Relaxed structures from a DFT study of these cases:
- a 2-atom Sn cluster on Pt(111)
- a single Sn adatom on Pt(111)
- a 3-atom Sn cluster on Pt(111)
- a 4-atom Sn cluster on Pt(111)
- a 5-atom Sn cluster on Pt(111)
- a 6-atom Sn cluster on Pt(111)

They can include metastable forms and reference structures, such as a clean host or a free molecule. Learned potentials proposed many of the starting structures, and made any amorphous part.

A slab (Pt64Sn), relaxed in r2SCAN+rVV10 with the first 32 atoms held:
65
Lattice="11.1036 0 0 5.5518 9.616 0 0 0 25.3" pbc="T T F"
Pt 1.388 0.801 2
Pt 4.164 0.801 2
Pt 6.94 0.801 2
Pt 9.716 0.801 2
Pt 2.776 3.205 2
Pt 5.552 3.205 2
Pt 8.328 3.205 2
Pt 11.104 3.205 2
Pt 4.164 5.609 2
Pt 6.94 5.609 2
Pt 9.716 5.609 2
Pt 12.492 5.609 2
Pt 5.552 8.013 2
Pt 8.328 8.013 2
Pt 11.104 8.013 2
Pt 13.879 8.013 2
Pt 2.776 1.603 4.266
Pt 5.552 1.603 4.266
Pt 8.328 1.603 4.266
Pt 11.104 1.603 4.266
Pt 4.164 4.007 4.266
Pt 6.94 4.007 4.266
Pt 9.716 4.007 4.266
Pt 12.492 4.007 4.266
Pt 5.552 6.411 4.266
Pt 8.328 6.411 4.266
Pt 11.104 6.411 4.266
Pt 13.879 6.411 4.266
Pt 6.94 8.815 4.266
Pt 9.716 8.815 4.266
Pt 12.492 8.815 4.266
Pt 15.267 8.815 4.266
Pt 0.004 0.003 6.502
Pt 2.781 0.007 6.523
Pt 5.542 0.007 6.523
Pt 8.322 0.003 6.502
Pt 1.396 2.406 6.524
Pt 6.927 2.406 6.524
Pt 9.714 2.405 6.505
Pt 2.776 4.798 6.523
Pt 5.547 4.797 6.524
Pt 8.324 4.807 6.509
Pt 11.103 4.807 6.51
Pt 4.163 7.207 6.502
Pt 6.939 7.211 6.505
Pt 9.714 7.213 6.51
Pt 12.49 7.212 6.505
Pt 4.161 2.403 6.553
Pt 1.367 0.791 8.794
Pt 6.952 0.789 8.794
Pt 9.711 0.798 8.789
Pt 8.333 3.203 8.795
Pt 11.087 3.203 8.795
Pt 4.159 5.628 8.794
Pt 6.939 5.617 8.795
Pt 9.708 5.607 8.792
Pt 12.479 5.618 8.794
Pt 5.545 8.013 8.789
Pt 8.316 8.003 8.795
Pt 11.103 8.001 8.794
Pt 13.876 8.013 8.788
Pt 4.161 0.747 8.868
Pt 2.725 3.232 8.868
Pt 5.592 3.23 8.87
Sn 4.156 2.401 10.92

A slab (Pt64Sn), relaxed in r2SCAN+rVV10 with the first 32 atoms held:
65
Lattice="11.1036 0 0 5.5518 9.616 0 0 0 25.3" pbc="T T F"
Pt 1.388 0.801 2
Pt 4.164 0.801 2
Pt 6.94 0.801 2
Pt 9.716 0.801 2
Pt 2.776 3.205 2
Pt 5.552 3.205 2
Pt 8.328 3.205 2
Pt 11.104 3.205 2
Pt 4.164 5.609 2
Pt 6.94 5.609 2
Pt 9.716 5.609 2
Pt 12.492 5.609 2
Pt 5.552 8.013 2
Pt 8.328 8.013 2
Pt 11.104 8.013 2
Pt 13.879 8.013 2
Pt 2.776 1.603 4.266
Pt 5.552 1.603 4.266
Pt 8.328 1.603 4.266
Pt 11.104 1.603 4.266
Pt 4.164 4.007 4.266
Pt 6.94 4.007 4.266
Pt 9.716 4.007 4.266
Pt 12.492 4.007 4.266
Pt 5.552 6.411 4.266
Pt 8.328 6.411 4.266
Pt 11.104 6.411 4.266
Pt 13.879 6.411 4.266
Pt 6.94 8.815 4.266
Pt 9.716 8.815 4.266
Pt 12.492 8.815 4.266
Pt 15.267 8.815 4.266
Pt 0.013 0.008 6.513
Pt 2.778 0.01 6.546
Pt 5.544 0.008 6.513
Pt 8.331 0.005 6.503
Pt 1.397 2.402 6.546
Pt 4.159 2.402 6.546
Pt 6.939 2.406 6.51
Pt 9.722 2.405 6.51
Pt 2.779 4.798 6.513
Pt 5.553 4.808 6.51
Pt 8.331 4.811 6.51
Pt 11.108 4.808 6.51
Pt 4.169 7.213 6.503
Pt 6.944 7.218 6.51
Pt 9.717 7.217 6.51
Pt 12.494 7.214 6.503
Pt 6.946 0.8 8.79
Pt 9.718 0.8 8.791
Pt 5.578 3.221 8.802
Pt 8.331 3.205 8.79
Pt 11.084 3.222 8.803
Pt 4.165 5.617 8.79
Pt 6.941 5.613 8.791
Pt 9.721 5.613 8.791
Pt 12.498 5.616 8.789
Pt 5.551 8.017 8.791
Pt 8.331 7.99 8.802
Pt 11.112 8.017 8.789
Pt 13.884 8.017 8.785
Pt 1.357 0.784 8.877
Pt 4.203 0.785 8.875
Pt 2.78 3.25 8.876
Sn 2.781 1.607 10.937

A slab (Pt64Sn), relaxed in RPBE with the first 32 atoms held:
65
Lattice="11.2939 0 0 5.6469 9.7808 0 0 0 25.7336" pbc="T T F"
Pt 1.412 0.815 2.034
Pt 4.235 0.815 2.034
Pt 7.059 0.815 2.034
Pt 9.883 0.815 2.034
Pt 2.824 3.26 2.034
Pt 5.647 3.26 2.034
Pt 8.471 3.26 2.034
Pt 11.294 3.26 2.034
Pt 4.235 5.705 2.034
Pt 7.059 5.705 2.034
Pt 9.883 5.705 2.034
Pt 12.706 5.705 2.034
Pt 5.647 8.15 2.034
Pt 8.471 8.15 2.034
Pt 11.294 8.15 2.034
Pt 14.117 8.15 2.034
Pt 2.824 1.631 4.339
Pt 5.647 1.631 4.339
Pt 8.471 1.631 4.339
Pt 11.294 1.631 4.339
Pt 4.235 4.076 4.339
Pt 7.059 4.076 4.339
Pt 9.883 4.076 4.339
Pt 12.706 4.076 4.339
Pt 5.647 6.521 4.339
Pt 8.471 6.521 4.339
Pt 11.294 6.521 4.339
Pt 14.117 6.521 4.339
Pt 7.059 8.966 4.339
Pt 9.883 8.966 4.339
Pt 12.706 8.966 4.339
Pt 15.529 8.966 4.339
Pt 0.003 0.003 6.61
Pt 2.829 0.008 6.632
Pt 5.638 0.008 6.632
Pt 8.465 0.003 6.61
Pt 1.421 2.447 6.632
Pt 7.046 2.447 6.632
Pt 9.881 2.445 6.612
Pt 2.825 4.88 6.632
Pt 5.642 4.88 6.632
Pt 8.467 4.889 6.617
Pt 11.294 4.889 6.617
Pt 4.234 7.33 6.61
Pt 7.058 7.335 6.612
Pt 9.881 7.338 6.617
Pt 12.704 7.336 6.612
Pt 4.233 2.445 6.66
Pt 1.391 0.804 8.938
Pt 7.073 0.804 8.938
Pt 9.879 0.813 8.931
Pt 8.477 3.259 8.938
Pt 11.279 3.259 8.938
Pt 4.231 5.725 8.938
Pt 7.06 5.714 8.938
Pt 9.877 5.704 8.934
Pt 12.696 5.715 8.938
Pt 8.46 8.14 8.938
Pt 11.296 8.14 8.938
Pt 5.642 8.151 8.931
Pt 14.115 8.151 8.931
Pt 4.232 0.76 9.019
Pt 2.773 3.287 9.019
Pt 5.689 3.286 9.02
Sn 4.229 2.443 11.111

A slab (Pt64Sn), relaxed in PBEsol with the first 32 atoms held:
65
Lattice="11.0829 0 0 5.5415 9.5981 0 0 0 25.2529" pbc="T T F"
Pt 1.386 0.799 1.996
Pt 4.156 0.799 1.996
Pt 6.927 0.799 1.996
Pt 9.698 0.799 1.996
Pt 2.771 3.199 1.996
Pt 5.542 3.199 1.996
Pt 8.312 3.199 1.996
Pt 11.083 3.199 1.996
Pt 4.156 5.599 1.996
Pt 6.927 5.599 1.996
Pt 9.698 5.599 1.996
Pt 12.469 5.599 1.996
Pt 5.542 7.998 1.996
Pt 8.312 7.998 1.996
Pt 11.083 7.998 1.996
Pt 13.853 7.998 1.996
Pt 2.771 1.6 4.258
Pt 5.542 1.6 4.258
Pt 8.312 1.6 4.258
Pt 11.083 1.6 4.258
Pt 4.156 4 4.258
Pt 6.927 4 4.258
Pt 9.698 4 4.258
Pt 12.469 4 4.258
Pt 5.542 6.399 4.258
Pt 8.312 6.399 4.258
Pt 11.083 6.399 4.258
Pt 13.853 6.399 4.258
Pt 6.927 8.799 4.258
Pt 9.698 8.799 4.258
Pt 12.469 8.799 4.258
Pt 15.239 8.799 4.258
Pt 0.003 0.002 6.489
Pt 2.775 0.007 6.507
Pt 5.536 0.007 6.507
Pt 8.309 0.002 6.489
Pt 1.393 2.401 6.507
Pt 4.156 2.4 6.531
Pt 6.918 2.401 6.507
Pt 9.697 2.4 6.49
Pt 2.773 4.792 6.507
Pt 5.538 4.792 6.507
Pt 8.31 4.798 6.494
Pt 11.084 4.798 6.494
Pt 4.155 7.195 6.489
Pt 6.926 7.199 6.49
Pt 9.697 7.201 6.494
Pt 12.468 7.199 6.491
Pt 4.155 0.745 8.83
Pt 1.369 0.791 8.769
Pt 6.94 0.792 8.769
Pt 9.696 0.799 8.76
Pt 2.722 3.227 8.83
Pt 5.587 3.227 8.83
Pt 8.322 3.2 8.766
Pt 11.07 3.2 8.766
Pt 4.155 5.616 8.769
Pt 6.931 5.609 8.766
Pt 9.697 5.599 8.763
Pt 12.461 5.609 8.767
Pt 5.539 7.999 8.76
Pt 8.305 7.988 8.766
Pt 11.088 7.989 8.767
Pt 13.854 7.999 8.761
Sn 4.154 2.399 10.888

A slab (Pt64Sn2), relaxed in r2SCAN+rVV10 with the first 32 atoms held:
66
Lattice="11.1036 0 0 5.5518 9.616 0 0 0 25.3" pbc="T T F"
Pt 1.388 0.801 2
Pt 4.164 0.801 2
Pt 6.94 0.801 2
Pt 9.716 0.801 2
Pt 2.776 3.205 2
Pt 5.552 3.205 2
Pt 8.328 3.205 2
Pt 11.104 3.205 2
Pt 4.164 5.609 2
Pt 6.94 5.609 2
Pt 9.716 5.609 2
Pt 12.492 5.609 2
Pt 5.552 8.013 2
Pt 8.328 8.013 2
Pt 11.104 8.013 2
Pt 13.879 8.013 2
Pt 2.776 1.603 4.266
Pt 5.552 1.603 4.266
Pt 8.328 1.603 4.266
Pt 11.104 1.603 4.266
Pt 4.164 4.007 4.266
Pt 6.94 4.007 4.266
Pt 9.716 4.007 4.266
Pt 12.492 4.007 4.266
Pt 5.552 6.411 4.266
Pt 8.328 6.411 4.266
Pt 11.104 6.411 4.266
Pt 13.879 6.411 4.266
Pt 6.94 8.815 4.266
Pt 9.716 8.815 4.266
Pt 12.492 8.815 4.266
Pt 15.267 8.815 4.266
Pt 2.777 0.001 6.517
Pt 11.088 0.002 6.506
Pt 4.161 2.393 6.518
Pt 9.699 2.395 6.543
Pt 12.481 2.401 6.51
Pt 5.549 4.8 6.501
Pt 8.321 4.795 6.506
Pt 11.095 4.802 6.51
Pt 13.874 4.806 6.503
Pt 6.939 7.212 6.501
Pt 9.716 7.214 6.517
Pt 12.48 7.217 6.518
Pt 15.257 7.215 6.501
Pt 5.552 0.001 6.558
Pt 8.309 0.005 6.561
Pt 6.934 2.387 6.561
Pt 1.359 0.787 8.792
Pt 2.748 3.208 8.795
Pt 5.505 3.232 8.8
Pt 11.102 3.206 8.807
Pt 4.15 5.603 8.789
Pt 6.92 5.61 8.791
Pt 9.687 5.593 8.791
Pt 12.479 5.587 8.795
Pt 5.542 7.998 8.791
Pt 8.298 7.998 8.799
Pt 13.877 7.962 8.8
Pt 4.091 0.831 8.853
Pt 9.741 0.756 8.864
Pt 8.3 3.252 8.864
Pt 11.091 7.938 8.853
Pt 6.921 0.792 8.954
Sn 10.867 9.481 10.949
Sn 8.506 1.707 10.961

A slab (Pt64Sn2), relaxed in r2SCAN+rVV10 with the first 32 atoms held:
66
Lattice="11.1036 0 0 5.5518 9.616 0 0 0 25.3" pbc="T T F"
Pt 1.388 0.801 2
Pt 4.164 0.801 2
Pt 6.94 0.801 2
Pt 9.716 0.801 2
Pt 2.776 3.205 2
Pt 5.552 3.205 2
Pt 8.328 3.205 2
Pt 11.104 3.205 2
Pt 4.164 5.609 2
Pt 6.94 5.609 2
Pt 9.716 5.609 2
Pt 12.492 5.609 2
Pt 5.552 8.013 2
Pt 8.328 8.013 2
Pt 11.104 8.013 2
Pt 13.879 8.013 2
Pt 2.776 1.603 4.266
Pt 5.552 1.603 4.266
Pt 8.328 1.603 4.266
Pt 11.104 1.603 4.266
Pt 4.164 4.007 4.266
Pt 6.94 4.007 4.266
Pt 9.716 4.007 4.266
Pt 12.492 4.007 4.266
Pt 5.552 6.411 4.266
Pt 8.328 6.411 4.266
Pt 11.104 6.411 4.266
Pt 13.879 6.411 4.266
Pt 6.94 8.815 4.266
Pt 9.716 8.815 4.266
Pt 12.492 8.815 4.266
Pt 15.267 8.815 4.266
Pt 4.163 2.395 6.518
Pt 6.933 2.392 6.517
Pt 9.709 2.402 6.503
Pt 12.488 2.402 6.507
Pt 5.543 4.803 6.505
Pt 8.329 4.812 6.5
Pt 11.104 4.814 6.515
Pt 13.871 4.813 6.518
Pt 6.943 7.212 6.5
Pt 9.737 7.224 6.546
Pt 15.253 7.213 6.517
Pt 8.333 9.614 6.515
Pt 13.866 9.609 6.527
Pt 16.65 9.612 6.502
Pt 12.484 7.22 6.566
Pt 11.106 9.607 6.566
Pt 1.359 0.792 8.793
Pt 4.087 0.826 8.841
Pt 9.722 0.806 8.796
Pt 2.762 3.198 8.795
Pt 5.543 3.219 8.806
Pt 8.322 3.217 8.791
Pt 11.08 3.187 8.793
Pt 12.474 5.532 8.841
Pt 4.171 5.596 8.806
Pt 6.93 5.605 8.791
Pt 9.688 5.595 8.798
Pt 5.558 8.005 8.791
Pt 8.301 7.997 8.798
Pt 6.986 0.84 8.862
Pt 13.935 8.035 8.863
Pt 11.074 7.997 8.965
Sn 5.491 0.308 10.953
Sn 12.727 7.007 10.954

A slab (Pt64Sn2), relaxed in RPBE with the first 32 atoms held:
66
Lattice="11.2939 0 0 5.6469 9.7808 0 0 0 25.7336" pbc="T T F"
Pt 1.412 0.815 2.034
Pt 4.235 0.815 2.034
Pt 7.059 0.815 2.034
Pt 9.883 0.815 2.034
Pt 2.824 3.26 2.034
Pt 5.647 3.26 2.034
Pt 8.471 3.26 2.034
Pt 11.294 3.26 2.034
Pt 4.235 5.705 2.034
Pt 7.059 5.705 2.034
Pt 9.883 5.705 2.034
Pt 12.706 5.705 2.034
Pt 5.647 8.15 2.034
Pt 8.471 8.15 2.034
Pt 11.294 8.15 2.034
Pt 14.117 8.15 2.034
Pt 2.824 1.631 4.339
Pt 5.647 1.631 4.339
Pt 8.471 1.631 4.339
Pt 11.294 1.631 4.339
Pt 4.235 4.076 4.339
Pt 7.059 4.076 4.339
Pt 9.883 4.076 4.339
Pt 12.706 4.076 4.339
Pt 5.647 6.521 4.339
Pt 8.471 6.521 4.339
Pt 11.294 6.521 4.339
Pt 14.117 6.521 4.339
Pt 7.059 8.966 4.339
Pt 9.883 8.966 4.339
Pt 12.706 8.966 4.339
Pt 15.529 8.966 4.339
Pt 2.825 0.001 6.629
Pt 11.278 0.002 6.618
Pt 4.232 2.434 6.629
Pt 12.695 2.442 6.622
Pt 5.644 4.882 6.612
Pt 8.463 4.877 6.618
Pt 11.285 4.884 6.622
Pt 14.112 4.888 6.615
Pt 7.058 7.336 6.612
Pt 9.883 7.337 6.629
Pt 12.694 7.34 6.63
Pt 15.519 7.339 6.612
Pt 5.647 0.001 6.67
Pt 8.451 0.005 6.673
Pt 7.052 2.427 6.673
Pt 9.865 2.436 6.655
Pt 1.382 0.8 8.942
Pt 2.796 3.264 8.945
Pt 4.221 5.699 8.94
Pt 7.039 5.707 8.942
Pt 9.853 5.689 8.942
Pt 12.693 5.682 8.946
Pt 5.637 8.135 8.942
Pt 4.162 0.845 9.005
Pt 9.908 0.769 9.015
Pt 5.599 3.287 8.951
Pt 8.442 3.308 9.015
Pt 11.293 3.261 8.959
Pt 8.44 8.135 8.95
Pt 11.281 8.074 9.005
Pt 14.115 8.098 8.951
Pt 7.04 0.806 9.107
Sn 8.652 1.736 11.149
Sn 11.054 9.644 11.137

A slab (Pt64Sn2), relaxed in PBEsol with the first 32 atoms held:
66
Lattice="11.0829 0 0 5.5415 9.5981 0 0 0 25.2529" pbc="T T F"
Pt 1.386 0.799 1.996
Pt 4.156 0.799 1.996
Pt 6.927 0.799 1.996
Pt 9.698 0.799 1.996
Pt 2.771 3.199 1.996
Pt 5.542 3.199 1.996
Pt 8.312 3.199 1.996
Pt 11.083 3.199 1.996
Pt 4.156 5.599 1.996
Pt 6.927 5.599 1.996
Pt 9.698 5.599 1.996
Pt 12.469 5.599 1.996
Pt 5.542 7.998 1.996
Pt 8.312 7.998 1.996
Pt 11.083 7.998 1.996
Pt 13.853 7.998 1.996
Pt 2.771 1.6 4.258
Pt 5.542 1.6 4.258
Pt 8.312 1.6 4.258
Pt 11.083 1.6 4.258
Pt 4.156 4 4.258
Pt 6.927 4 4.258
Pt 9.698 4 4.258
Pt 12.469 4 4.258
Pt 5.542 6.399 4.258
Pt 8.312 6.399 4.258
Pt 11.083 6.399 4.258
Pt 13.853 6.399 4.258
Pt 6.927 8.799 4.258
Pt 9.698 8.799 4.258
Pt 12.469 8.799 4.258
Pt 15.239 8.799 4.258
Pt 2.772 0 6.502
Pt 5.542 0.001 6.534
Pt 8.299 0.004 6.539
Pt 11.072 0 6.491
Pt 4.155 2.391 6.503
Pt 6.923 2.387 6.539
Pt 9.684 2.392 6.525
Pt 12.46 2.396 6.496
Pt 5.539 4.793 6.488
Pt 8.307 4.791 6.491
Pt 11.075 4.794 6.496
Pt 13.849 4.797 6.489
Pt 6.927 7.199 6.488
Pt 9.698 7.201 6.502
Pt 12.46 7.203 6.503
Pt 15.232 7.2 6.488
Pt 1.365 0.791 8.766
Pt 4.091 0.832 8.82
Pt 9.731 0.76 8.829
Pt 2.752 3.207 8.768
Pt 5.505 3.228 8.775
Pt 8.293 3.249 8.829
Pt 11.089 3.204 8.783
Pt 4.15 5.596 8.763
Pt 6.915 5.604 8.765
Pt 9.679 5.587 8.766
Pt 12.465 5.58 8.768
Pt 11.078 7.927 8.82
Pt 5.539 7.987 8.765
Pt 8.291 7.987 8.776
Pt 13.859 7.954 8.775
Pt 6.919 0.796 8.893
Sn 8.478 1.696 10.931
Sn 10.879 9.481 10.919

A slab (Pt64Sn3), relaxed in r2SCAN+rVV10 with the first 32 atoms held:
67
Lattice="11.1036 0 0 5.5518 9.616 0 0 0 25.3" pbc="T T F"
Pt 1.388 0.801 2
Pt 4.164 0.801 2
Pt 6.94 0.801 2
Pt 9.716 0.801 2
Pt 2.776 3.205 2
Pt 5.552 3.205 2
Pt 8.328 3.205 2
Pt 11.104 3.205 2
Pt 4.164 5.609 2
Pt 6.94 5.609 2
Pt 9.716 5.609 2
Pt 12.492 5.609 2
Pt 5.552 8.013 2
Pt 8.328 8.013 2
Pt 11.104 8.013 2
Pt 13.879 8.013 2
Pt 2.776 1.603 4.266
Pt 5.552 1.603 4.266
Pt 8.328 1.603 4.266
Pt 11.104 1.603 4.266
Pt 4.164 4.007 4.266
Pt 6.94 4.007 4.266
Pt 9.716 4.007 4.266
Pt 12.492 4.007 4.266
Pt 5.552 6.411 4.266
Pt 8.328 6.411 4.266
Pt 11.104 6.411 4.266
Pt 13.879 6.411 4.266
Pt 6.94 8.815 4.266
Pt 9.716 8.815 4.266
Pt 12.492 8.815 4.266
Pt 15.267 8.815 4.266
Pt 1.39 2.396 6.5
Pt 4.168 2.392 6.502
Pt 6.941 2.387 6.502
Pt 9.714 2.392 6.502
Pt 2.779 4.809 6.511
Pt 5.554 4.809 6.516
Pt 8.328 4.809 6.516
Pt 11.103 4.81 6.511
Pt 6.941 7.21 6.532
Pt 5.549 9.6 6.516
Pt 8.333 9.599 6.516
Pt 9.726 7.207 6.552
Pt 12.493 7.214 6.576
Pt 15.259 7.207 6.552
Pt 11.109 9.592 6.557
Pt 13.876 9.592 6.557
Pt 1.39 0.809 8.799
Pt 4.142 0.819 8.802
Pt 9.742 0.819 8.802
Pt 2.772 3.177 8.795
Pt 5.561 3.184 8.793
Pt 8.321 3.184 8.794
Pt 11.11 3.177 8.794
Pt 4.163 5.517 8.846
Pt 9.72 5.518 8.847
Pt 12.494 5.542 8.798
Pt 6.941 5.579 8.821
Pt 6.942 0.85 8.853
Pt 5.589 8.039 8.851
Pt 8.295 8.038 8.851
Pt 11.092 7.988 8.944
Pt 13.895 7.988 8.945
Sn 4.404 7.035 10.95
Sn 9.485 7.038 10.95
Sn 12.492 9.006 10.998

A slab (Pt64Sn3, net moment 2.4 μB), relaxed in r2SCAN+rVV10 with the first 32 atoms held:
67
Lattice="11.1036 0 0 5.5518 9.616 0 0 0 25.3" pbc="T T F"
Pt 1.388 0.801 2
Pt 4.164 0.801 2
Pt 6.94 0.801 2
Pt 9.716 0.801 2
Pt 2.776 3.205 2
Pt 5.552 3.205 2
Pt 8.328 3.205 2
Pt 11.104 3.205 2
Pt 4.164 5.609 2
Pt 6.94 5.609 2
Pt 9.716 5.609 2
Pt 12.492 5.609 2
Pt 5.552 8.013 2
Pt 8.328 8.013 2
Pt 11.104 8.013 2
Pt 13.879 8.013 2
Pt 2.776 1.603 4.266
Pt 5.552 1.603 4.266
Pt 8.328 1.603 4.266
Pt 11.104 1.603 4.266
Pt 4.164 4.007 4.266
Pt 6.94 4.007 4.266
Pt 9.716 4.007 4.266
Pt 12.492 4.007 4.266
Pt 5.552 6.411 4.266
Pt 8.328 6.411 4.266
Pt 11.104 6.411 4.266
Pt 13.879 6.411 4.266
Pt 6.94 8.815 4.266
Pt 9.716 8.815 4.266
Pt 12.492 8.815 4.266
Pt 15.267 8.815 4.266
Pt 8.329 0 6.503
Pt 1.393 2.406 6.498
Pt 4.169 2.405 6.519
Pt 6.926 2.413 6.529
Pt 9.713 2.403 6.501
Pt 2.778 4.809 6.517
Pt 5.551 4.806 6.54
Pt 8.328 4.811 6.544
Pt 11.087 4.815 6.521
Pt 4.167 7.195 6.526
Pt 6.944 7.208 6.543
Pt 9.71 7.207 6.54
Pt 12.491 7.21 6.509
Pt 5.552 9.611 6.502
Pt 8.328 9.599 6.517
Pt 11.103 9.613 6.509
Pt 1.382 0.812 8.794
Pt 4.158 0.795 8.797
Pt 6.955 0.779 8.798
Pt 9.723 0.8 8.8
Pt 2.756 3.19 8.796
Pt 8.352 3.157 8.797
Pt 11.114 3.187 8.794
Pt 6.937 5.604 8.834
Pt 12.489 5.6 8.797
Pt 5.527 8.049 8.799
Pt 11.13 8.024 8.802
Pt 13.873 8.031 8.799
Pt 5.556 3.117 8.864
Pt 9.789 5.568 8.876
Pt 4.095 5.651 8.861
Pt 8.332 8.089 8.87
Sn 5.437 4.736 10.878
Sn 8.422 6.461 10.885
Sn 6.791 5.83 13.188

A slab (Pt64Sn3), relaxed in RPBE with the first 32 atoms held:
67
Lattice="11.2939 0 0 5.6469 9.7808 0 0 0 25.7336" pbc="T T F"
Pt 1.412 0.815 2.034
Pt 4.235 0.815 2.034
Pt 7.059 0.815 2.034
Pt 9.883 0.815 2.034
Pt 2.824 3.26 2.034
Pt 5.647 3.26 2.034
Pt 8.471 3.26 2.034
Pt 11.294 3.26 2.034
Pt 4.235 5.705 2.034
Pt 7.059 5.705 2.034
Pt 9.883 5.705 2.034
Pt 12.706 5.705 2.034
Pt 5.647 8.15 2.034
Pt 8.471 8.15 2.034
Pt 11.294 8.15 2.034
Pt 14.117 8.15 2.034
Pt 2.824 1.631 4.339
Pt 5.647 1.631 4.339
Pt 8.471 1.631 4.339
Pt 11.294 1.631 4.339
Pt 4.235 4.076 4.339
Pt 7.059 4.076 4.339
Pt 9.883 4.076 4.339
Pt 12.706 4.076 4.339
Pt 5.647 6.521 4.339
Pt 8.471 6.521 4.339
Pt 11.294 6.521 4.339
Pt 14.117 6.521 4.339
Pt 7.059 8.966 4.339
Pt 9.883 8.966 4.339
Pt 12.706 8.966 4.339
Pt 15.529 8.966 4.339
Pt 1.413 2.437 6.612
Pt 4.239 2.433 6.613
Pt 7.06 2.428 6.614
Pt 9.881 2.433 6.613
Pt 2.826 4.892 6.622
Pt 5.649 4.892 6.628
Pt 8.471 4.892 6.628
Pt 11.293 4.892 6.622
Pt 7.06 7.334 6.644
Pt 5.644 9.764 6.627
Pt 8.476 9.764 6.628
Pt 9.892 7.33 6.664
Pt 12.707 7.338 6.689
Pt 15.521 7.33 6.664
Pt 11.3 9.757 6.669
Pt 14.114 9.757 6.67
Pt 1.413 0.823 8.95
Pt 2.82 3.231 8.946
Pt 5.657 3.238 8.943
Pt 8.464 3.239 8.944
Pt 11.3 3.231 8.945
Pt 12.708 5.637 8.948
Pt 4.213 0.833 8.953
Pt 9.909 0.833 8.953
Pt 7.062 0.865 9.004
Pt 4.234 5.612 8.998
Pt 9.887 5.612 8.998
Pt 7.06 5.674 8.972
Pt 5.685 8.176 9.002
Pt 8.437 8.175 9.003
Pt 11.283 8.125 9.097
Pt 14.134 8.125 9.099
Sn 4.48 7.156 11.138
Sn 9.648 7.158 11.138
Sn 12.706 9.16 11.187

A slab (Pt64Sn3), relaxed in PBEsol with the first 32 atoms held:
67
Lattice="11.0829 0 0 5.5415 9.5981 0 0 0 25.2529" pbc="T T F"
Pt 1.386 0.799 1.996
Pt 4.156 0.799 1.996
Pt 6.927 0.799 1.996
Pt 9.698 0.799 1.996
Pt 2.771 3.199 1.996
Pt 5.542 3.199 1.996
Pt 8.312 3.199 1.996
Pt 11.083 3.199 1.996
Pt 4.156 5.599 1.996
Pt 6.927 5.599 1.996
Pt 9.698 5.599 1.996
Pt 12.469 5.599 1.996
Pt 5.542 7.998 1.996
Pt 8.312 7.998 1.996
Pt 11.083 7.998 1.996
Pt 13.853 7.998 1.996
Pt 2.771 1.6 4.258
Pt 5.542 1.6 4.258
Pt 8.312 1.6 4.258
Pt 11.083 1.6 4.258
Pt 4.156 4 4.258
Pt 6.927 4 4.258
Pt 9.698 4 4.258
Pt 12.469 4 4.258
Pt 5.542 6.399 4.258
Pt 8.312 6.399 4.258
Pt 11.083 6.399 4.258
Pt 13.853 6.399 4.258
Pt 6.927 8.799 4.258
Pt 9.698 8.799 4.258
Pt 12.469 8.799 4.258
Pt 15.239 8.799 4.258
Pt 1.385 2.394 6.486
Pt 4.159 2.392 6.49
Pt 6.927 2.388 6.489
Pt 9.695 2.392 6.489
Pt 2.773 4.8 6.497
Pt 5.545 4.8 6.503
Pt 8.31 4.8 6.503
Pt 11.082 4.8 6.497
Pt 4.152 7.193 6.527
Pt 6.927 7.195 6.515
Pt 9.702 7.193 6.527
Pt 12.469 7.198 6.547
Pt 5.538 9.586 6.5
Pt 8.316 9.586 6.5
Pt 11.087 9.581 6.534
Pt 13.85 9.581 6.535
Pt 1.386 0.812 8.771
Pt 4.136 0.818 8.778
Pt 6.927 0.848 8.825
Pt 9.718 0.818 8.778
Pt 2.767 3.175 8.768
Pt 5.55 3.182 8.769
Pt 8.305 3.182 8.769
Pt 11.088 3.175 8.768
Pt 4.154 5.512 8.814
Pt 9.7 5.512 8.814
Pt 12.468 5.539 8.775
Pt 6.927 5.576 8.801
Pt 5.577 8.028 8.816
Pt 8.277 8.028 8.816
Pt 11.073 7.978 8.878
Pt 13.865 7.978 8.879
Sn 4.363 7.046 10.921
Sn 9.493 7.047 10.921
Sn 12.469 8.952 10.966

A slab (Pt64Sn3, net moment 1 μB), relaxed in RPBE with the first 32 atoms held:
67
Lattice="11.2939 0 0 5.6469 9.7808 0 0 0 25.7336" pbc="T T F"
Pt 1.412 0.815 2.034
Pt 4.235 0.815 2.034
Pt 7.059 0.815 2.034
Pt 9.883 0.815 2.034
Pt 2.824 3.26 2.034
Pt 5.647 3.26 2.034
Pt 8.471 3.26 2.034
Pt 11.294 3.26 2.034
Pt 4.235 5.705 2.034
Pt 7.059 5.705 2.034
Pt 9.883 5.705 2.034
Pt 12.706 5.705 2.034
Pt 5.647 8.15 2.034
Pt 8.471 8.15 2.034
Pt 11.294 8.15 2.034
Pt 14.117 8.15 2.034
Pt 2.824 1.631 4.339
Pt 5.647 1.631 4.339
Pt 8.471 1.631 4.339
Pt 11.294 1.631 4.339
Pt 4.235 4.076 4.339
Pt 7.059 4.076 4.339
Pt 9.883 4.076 4.339
Pt 12.706 4.076 4.339
Pt 5.647 6.521 4.339
Pt 8.471 6.521 4.339
Pt 11.294 6.521 4.339
Pt 14.117 6.521 4.339
Pt 7.059 8.966 4.339
Pt 9.883 8.966 4.339
Pt 12.706 8.966 4.339
Pt 15.529 8.966 4.339
Pt 8.472 0 6.61
Pt 1.418 2.448 6.605
Pt 4.241 2.448 6.627
Pt 9.879 2.446 6.609
Pt 7.045 2.457 6.637
Pt 2.828 4.892 6.625
Pt 5.647 4.89 6.648
Pt 11.277 4.899 6.629
Pt 4.24 7.318 6.635
Pt 9.875 7.33 6.648
Pt 12.704 7.334 6.616
Pt 5.647 9.776 6.609
Pt 8.471 9.762 6.626
Pt 11.293 9.779 6.616
Pt 8.47 4.895 6.652
Pt 7.063 7.331 6.652
Pt 1.407 0.829 8.936
Pt 4.229 0.812 8.939
Pt 7.074 0.792 8.94
Pt 9.888 0.815 8.941
Pt 2.806 3.247 8.94
Pt 8.497 3.211 8.94
Pt 11.307 3.243 8.936
Pt 12.704 5.697 8.939
Pt 5.621 8.191 8.942
Pt 11.319 8.162 8.944
Pt 14.109 8.17 8.94
Pt 5.654 3.173 9.018
Pt 7.058 5.702 8.988
Pt 9.956 5.663 9.03
Pt 4.166 5.751 9.015
Pt 8.473 8.231 9.024
Sn 5.534 4.822 11.072
Sn 8.564 6.573 11.078
Sn 6.962 5.841 13.448
